Simulation summary

Crystal  System  Method  Intrinsic atomic orbital charge on Cu [e]  Intrinsic atomic orbital charge on the S2O3 ligand [e]  Mean intrinsic atomic orbital charge per water ligand [e]  Intrinsic atomic orbital charge on the most positive H [e]  Spin population on Cu
water-solvated [Cu(S2O3)(H2O)3] complex  square pyramidal, doublet, ligand bound by 1 S and 1 sulfuryl O; ligand, in any protonation state: thiosulfate  ωB97M-V/SMD//B3LYP-D4 with no outer waters  1.29  -1.51  0.07  0.442  0.65